First-principles data

DFT (LDA) gives NbWSe3Te [P3m1] (+2% uniaxial strain along [1-100], other dimensions held) a density of states within about 0.2 eV of the Fermi energy of 0.521 states/eV per atom.
DFT (PBEsol) predicts that IrWO5 [Amm2] has a density of states within about 0.2 eV of the Fermi energy of 0.237 states/eV per atom.
DFT (PBE) gives a nanosheet of niobium tungsten telluride (NbWTe4) a density of states within about 0.2 eV of the Fermi energy of 0.645 states/eV per atom.
DFT (PBE) predicts that TiNi3GeSi3 [Pm] (+1.5% biaxial strain in the (001) plane) has a density of states within about 0.2 eV of the Fermi energy of 0.611 states/eV per atom, an elastic strain energy of 2.912 meV/atom and a mean in-plane normal stress in the tension-positive convention of 2.218 GPa.
DFT (PBEsol) gives AgGaSe2 [P3m1] a density of states within about 0.2 eV of the Fermi energy of 0.224 states/eV per atom.
DFT (PBEsol) predicts that iridium platinum silicide (IrPtSi4) [P4/mmm] has a density of states within about 0.2 eV of the Fermi energy of 0.205 states/eV per atom.
DFT (r2SCAN) gives Pt3NiAl4 [R3] (-0.5% biaxial strain in the (0001) plane) a density of states within about 0.2 eV of the Fermi energy of 0.177 states/eV per atom, an elastic strain energy of 0.717 meV/atom and a mean in-plane normal stress in the tension-positive convention of -1.699 GPa.
rSCAN gives rock-salt AlAs [Fm-3m] a density of states within about 0.2 eV of the Fermi energy of 0.351 states/eV per atom and a mean magnitude of the group velocity on the Fermi surface of 7.464 10⁵ m/s.